Computed values

r²SCAN predicts that BLaO$_{5}$Si [P3$_{1}$21] has a lanthanum 5d occupation number per atom of 1.0, a barycentre of the filled part of the La 5d band referenced to the valence band edge E$_{v}$ of -3.06 eV, a lanthanum 4f occupation number per atom of 0.2, a barycentre of the filled part of the La 4f band referenced to the valence band edge E$_{v}$ of -2.07 eV, a silicon 3p occupation number per atom of 0.9 and a barycentre of the filled part of the Si 3p band referenced to the valence band edge E$_{v}$ of -4.43 eV.
r²SCAN gives HgRh$_{2}$S$_{4}$ [Fd$\bar{3}$m] a mercury 5d occupation number per atom of 9.9, a barycentre of the filled part of the Hg 5d band referenced to the valence band edge E$_{v}$ of -6.84 eV, a rhodium 4d occupation number per atom of 7.8, a barycentre of the filled part of the Rh 4d band referenced to the valence band edge E$_{v}$ of -2.49 eV, a sulfur 3p occupation number per atom of 4.5 and a barycentre of the filled part of the S 3p band referenced to the valence band edge E$_{v}$ of -3.51 eV.